DFT results

HSE06 predicts that the point defect Ti_{i} in 3C-carborundum (space group #216) (in the lowest form on its migration path) (remark: not checked against measurements) has a relaxation volume (charge +4, Fermi level at the valence band top) of 16.3 Å³ and a relaxation volume (charge +4, Fermi level at the conduction band bottom) of 14.7 Å³.
r²SCAN gives helium hopping between interstitial positions in titanium(III) nitride (space group #225) (at the highest saddle for diffusion in three dimensions, He next to 2 Ti and 2 N) (remark: rough, from a coarse k-mesh) a relaxation volume of 8.5 Å³.
r²SCAN gives B trapped at a vacancy of C in titanium(IV) carbide (space group #225) (B next to 6 Ti) (remark: rough, from a coarse k-mesh) a relaxation volume of 1.8 Å³.
r²SCAN gives the point defect Rh_{Ga} in beta-gallium sesquioxide (in its lowest form at each charge) (remark: not checked against measurements) a relaxation volume (charge +2, Fermi level at the valence band top) of 2.1 Å³ and a relaxation volume (charge +2, Fermi level at the conduction band bottom) of 16.5 Å³.
r²SCAN predicts that the point defect Sn_{i} in disilicon dinitride oxide (space group #36) (in the lowest form on its migration path) (remark: not checked against measurements) has a relaxation volume (charge 0) of 15.7 Å³.
r²SCAN gives Si on Al's site next to interstitial O in α-Al2O3 (space group R-3c) (in its lowest form at each charge) (remark: not checked against measurements) a relaxation volume (charge -1, Fermi level at the valence band top) of 7.7 Å³, a relaxation volume (charge -1, Fermi level at the conduction band bottom) of -0.3 Å³, a slope of the formation energy with tensile biaxial strain in the (001) plane (charge -1, Fermi level at the valence band top) of -358 meV/%, a slope of the formation energy with tensile strain under uniaxial stress along [100] (charge -1, Fermi level at the valence band top, minimum over orientations) of -148 meV/% and a slope of the formation energy with tensile strain under uniaxial stress along [100] (charge -1, Fermi level at the valence band top, maximum over orientations) of -98 meV/%.
DD-r2SCAN gives interstitial Rh in beta-Si3N4 (space group P63/m) (in its lowest form at each charge) (remark: not checked against measurements) a relaxation volume (charge -1, Fermi level at the valence band top) of 2.6 Å³, a relaxation volume (charge -1, Fermi level at the conduction band bottom) of 0.4 Å³, a slope of the formation energy with tensile biaxial strain in the (001) plane (charge -1, Fermi level at the valence band top) of 38 meV/%, a slope of the formation energy with tensile strain under uniaxial stress along [100] (charge -1, Fermi level at the valence band top, minimum over orientations) of -5 meV/% and a slope of the formation energy with tensile strain under uniaxial stress along [100] (charge -1, Fermi level at the valence band top, maximum over orientations) of 25 meV/%.
r²SCAN gives the point defect W_{Ti} in titanium trialuminide (space group #139) (D022 structure) a relaxation volume (256-site supercell) of -5.0 Å³, a distance from the defect atom to the nearest Al atom of 2.69 Å and a Bader charge of the W defect atom of -3.15 e.
HSE06 gives the Ga_{Sn}–Va_{O} center in rutile tin(IV) oxide (in its lowest form at each charge) (remark: not checked against measurements) a relaxation volume (charge +2, Fermi level at the valence band top) of -1.8 Å³ and a relaxation volume (charge +2, Fermi level at the conduction band bottom) of 15.9 Å³.
r²SCAN gives carbon hopping between interstitial positions in scandium trialuminide (space group #221) (at the highest saddle for diffusion in three dimensions, C next to 3 Al and 2 Sc) (remark: rough, from a coarse k-mesh) a relaxation volume of 12.8 Å³.
HSE06 gives the point defect S_{O} in monoclinic zirconium(IV) oxide (in its lowest form at each charge) (remark: not checked against measurements) a relaxation volume (charge +2, Fermi level at the valence band top) of 7.4 Å³, a relaxation volume (charge +2, Fermi level at the conduction band bottom) of 6.2 Å³, a slope of the formation energy with tensile biaxial strain in the (001) plane (charge +2, Fermi level at the valence band top) of -169 meV/% and a slope of the formation energy with tensile strain under uniaxial stress along [100] (charge +2, Fermi level at the valence band top) of -2 meV/%.
r²SCAN predicts that a vacancy of Ga next to a vacancy of N in wurtzite GaN (space group P63mc) (in its lowest form at each charge) (remark: not checked against measurements) has a relaxation volume (charge -2, Fermi level at the valence band top) of -2.6 Å³, a relaxation volume (charge -2, Fermi level at the conduction band bottom) of -14.0 Å³, a slope of the formation energy with tensile biaxial strain in the (001) plane (charge -2, Fermi level at the valence band top) of 128 meV/% and a slope of the formation energy with tensile strain under uniaxial stress along [100] (charge -2, Fermi level at the valence band top) of 43 meV/%.
r²SCAN predicts that the Si_{B}–H_{i} center in cubic boron nitride (in its lowest form at each charge) (remark: not checked against measurements) has a relaxation volume (charge 0) of 9.7 Å³, a slope of the formation energy with tensile biaxial strain in the (001) plane (charge 0) of -374 meV/%, a slope of the formation energy with tensile strain under uniaxial stress along [110] (charge 0, minimum over orientations) of -214 meV/% and a slope of the formation energy with tensile strain under uniaxial stress along [110] (charge 0, maximum over orientations) of -162 meV/%.
RPBE gives the point defect Ni_{Ti} in C54 titanium disilicide (space group #70) (remark: not checked against measurements) a relaxation volume of -4.7 Å³, a slope of the formation energy with tensile biaxial strain in the (001) plane of 73 meV/% and a slope of the formation energy with tensile strain under uniaxial stress along [100] of 54 meV/%.
r²SCAN gives the Na_{Zn}–Va_{O} center in wurtzite zinc monoxide (space group #186) (in its lowest form at each charge) (remark: not checked against measurements) a relaxation volume (charge +1, Fermi level at the valence band top) of 13.2 Å³, a relaxation volume (charge +1, Fermi level at the conduction band bottom) of 14.9 Å³, a slope of the formation energy with tensile biaxial strain in the (001) plane (charge +1, Fermi level at the valence band top) of -158 meV/%, a slope of the formation energy with tensile strain under uniaxial stress along [100] (charge +1, Fermi level at the valence band top, minimum over orientations) of -44 meV/% and a slope of the formation energy with tensile strain under uniaxial stress along [100] (charge +1, Fermi level at the valence band top, maximum over orientations) of -41 meV/%.
DD-r2SCAN gives Si on Al's site next to Si on Al's site in wurtzite AlN (space group P63mc) (in its lowest form at each charge) (remark: the pair may not be bound; not checked against measurements) a relaxation volume (charge +2, Fermi level at the valence band top) of -6.2 Å³, a relaxation volume (charge +2, Fermi level at the conduction band bottom) of 7.9 Å³, a slope of the formation energy with tensile biaxial strain in the (001) plane (charge +2, Fermi level at the valence band top) of 340 meV/%, a slope of the formation energy with tensile strain under uniaxial stress along [100] (charge +2, Fermi level at the valence band top, minimum over orientations) of 121 meV/% and a slope of the formation energy with tensile strain under uniaxial stress along [100] (charge +2, Fermi level at the valence band top, maximum over orientations) of 122 meV/%.
DD-r2SCAN predicts that P on Ga's site in zinc-blende GaAs (space group F-43m) (in its lowest form at each charge) has a relaxation volume (charge +2, Fermi level at the valence band top) of 1.1 Å³, a relaxation volume (charge +2, Fermi level at the conduction band bottom) of 37.6 Å³, a slope of the formation energy with tensile biaxial strain in the (001) plane (charge +2, Fermi level at the valence band top) of -6 meV/% and a slope of the formation energy with tensile strain under uniaxial stress along [110] (charge +2, Fermi level at the valence band top) of -3 meV/%.
r²SCAN predicts that the C_{Si}–P_{Si} center in α-quartz silicon(IV) oxide (in its lowest form at each charge) (remark: not checked against measurements) has a relaxation volume (charge +1, Fermi level at the valence band top) of -23.2 Å³, a relaxation volume (charge +1, Fermi level at the conduction band bottom) of -8.3 Å³, a slope of the formation energy with tensile biaxial strain in the (001) plane (charge +1, Fermi level at the valence band top) of 108 meV/%, a slope of the formation energy with tensile strain under uniaxial stress along [100] (charge +1, Fermi level at the valence band top, minimum over orientations) of 32 meV/% and a slope of the formation energy with tensile strain under uniaxial stress along [100] (charge +1, Fermi level at the valence band top, maximum over orientations) of 67 meV/%.
r²SCAN gives the Si_{Hf}–Va_{O} center in monoclinic hafnium(IV) oxide (in its lowest form at each charge) (remark: not checked against measurements) a relaxation volume (charge 0) of 2.5 Å³, a slope of the formation energy with tensile biaxial strain in the (001) plane (charge 0) of 27 meV/% and a slope of the formation energy with tensile strain under uniaxial stress along [100] (charge 0) of 9 meV/%.
r²SCAN gives interstitial N in Zr2Si (space group I4/mcm) a relaxation volume (192-site supercell) of 9.6 Å³ and a distance from the defect atom to the nearest Zr atom of 2.07 Å.
DD-r2SCAN predicts that the Va_{Zn}–Va_{Zn} center in indium gallium zinc oxide (space group #10) (with its cations ordered, in its lowest form at each charge) (remark: the pair may not be bound; not checked against measurements) has a relaxation volume (charge -3, Fermi level at the valence band top) of -1.5 Å³ and a relaxation volume (charge -3, Fermi level at the conduction band bottom) of -12.6 Å³.
r²SCAN gives the point defect Ti_{Ta} in rock-salt tantalum(IV) carbide (space group #225) (remark: not checked against measurements) a relaxation volume of -1.7 Å³, a slope of the formation energy with tensile biaxial strain in the (001) plane of 58 meV/% and a slope of the formation energy with tensile strain under uniaxial stress along [100] of 25 meV/%.
r²SCAN predicts that interstitial Ga in MgO (space group Fm-3m) (in the lowest form on its migration path) (remark: a rival form or path lies close; not checked against measurements) has a relaxation volume (charge +1, Fermi level at the valence band top) of 29.5 Å³ and a relaxation volume (charge +1, Fermi level at the conduction band bottom) of 39.3 Å³.
DD-r2SCAN gives the C_{Si}–In_{Si} center in c-elemental silicon (in its lowest form at each charge) a relaxation volume (charge 0) of -12.1 Å³, a slope of the formation energy with tensile biaxial strain in the (001) plane (charge 0, minimum over orientations) of 63 meV/%, a slope of the formation energy with tensile biaxial strain in the (001) plane (charge 0, maximum over orientations) of 111 meV/%, a slope of the formation energy with tensile strain under uniaxial stress along [110] (charge 0, minimum over orientations) of 14 meV/% and a slope of the formation energy with tensile strain under uniaxial stress along [110] (charge 0, maximum over orientations) of 90 meV/%.